According to rVV10, As<sub>2</sub>Se<sub>3</sub>S in Cm has a ΔH<sub>f</sub> of -0.10 eV per atom.

At the DFT-HSE06 level, MgPd<sub>5</sub>Al<sub>4</sub> in P4/mmm shows a ΔH<sub>f</sub> of -1.03 eV per atom.

According to SCAN+rVV10, CaCuAs in P-6m2 has a ΔH<sub>f</sub> of -0.88 eV per atom.

According to rVV10, C16H4F6P2Te2 in P-1 has a ΔH<sub>f</sub> of -0.28 eV per atom.

According to PET-OMat-S (machine-learned potential), HfNiGe in P-62m has a ΔH<sub>f</sub> of -0.67 eV per atom.

According to DFT-r2SCAN, Pb<sub>3</sub>Cd<sub>2</sub>Se<sub>5</sub> in R-3m has a ΔH<sub>f</sub> of -0.66 eV per atom.

At the DFT-r2SCAN level, HfVNi<sub>4</sub>Si<sub>4</sub> in Cmmm (remark: doubtful: a missing or small moment may come from starting with too little spin, or none) shows a ΔH<sub>f</sub> of -0.56 eV per atom.

At the DFT-HSE06 level, VWMnGe in F-43m (remark: not the ground state; doubtful: it includes the strain energy of another functional's geometry) shows a ΔH<sub>f</sub> of 0.50 eV per atom.

According to RPA@PBEsol, MnFe<sub>2</sub>Al in P4/mmm (remark: doubtful: it includes the strain energy of another functional's geometry) has a ΔH<sub>f</sub> of -0.11 eV per atom.

According to DFT-PBEsol, LiAuZn<sub>2</sub>Ge in I4mm has a ΔH<sub>f</sub> of -0.17 eV per atom.

According to RPA@PBEsol, CoNi in P4/nmm (remark: doubtful: it includes the strain energy of another functional's geometry) has a ΔH<sub>f</sub> of -0.02 eV per atom.

At the DFT (LDA) level, Tl2Al2SeS3 in C2/m (remark: doubtful: it includes the strain energy of another functional's geometry) shows a ΔH<sub>f</sub> of -0.79 eV per atom.

At the DFT-r2SCAN level, KRuO3 in Pm-3m shows a ΔH<sub>f</sub> of -1.35 eV per atom.

At the AM05 level, Cd<sub>3</sub>HgS<sub>4</sub> in Pmm2 (remark: doubtful: it includes the strain energy of another functional's geometry) shows a ΔH<sub>f</sub> of -0.47 eV per atom.

According to r2SCAN+D3(BJ), TiMo<sub>3</sub>SSe<sub>7</sub> in Pm has a ΔH<sub>f</sub> of -0.85 eV per atom.

At the DFT-HSE06 level, HfZr<sub>2</sub>TiN<sub>2</sub> in Amm2 (remark: doubtful: it includes the strain energy of another functional's geometry) shows a ΔH<sub>f</sub> of -1.35 eV per atom.

According to DFT (LDA), VW3Se6Te2 in P-6m2 (remark: doubtful: it includes the strain energy of another functional's geometry) has a ΔH<sub>f</sub> of -0.50 eV per atom.

At the SCAN level, Ta<sub>2</sub>NbPO<sub>10</sub> in Cm (remark: doubtful: it includes the strain energy of another functional's geometry) shows a ΔH<sub>f</sub> of -2.72 eV per atom.

According to SevenNet-l3i5 (machine-learned potential), Y<sub>3</sub>HfO in Pm-3m has a ΔH<sub>f</sub> of -1.06 eV per atom.

According to MACE-MPA-0 (machine-learned potential), Na<sub>2</sub>HgSiSSe<sub>3</sub> in Cm has a ΔH<sub>f</sub> of -0.68 eV per atom.

At the DFT-r2SCAN level, CaMgSi<sub>2</sub>P<sub>4</sub> in I-4 shows a ΔH<sub>f</sub> of -0.61 eV per atom.

At the TPSS level, Hf<sub>2</sub>FePdP<sub>2</sub> in P-4m2 shows a ΔH<sub>f</sub> of -0.73 eV per atom.

At the DFT-r2SCAN level, Pb<sub>2</sub>BeSSe<sub>2</sub> in I4mm shows a ΔH<sub>f</sub> of -0.49 eV per atom.

According to DFT-PBEsol, HfZrB<sub>2</sub> in P4/mmm has a ΔH<sub>f</sub> of -0.42 eV per atom.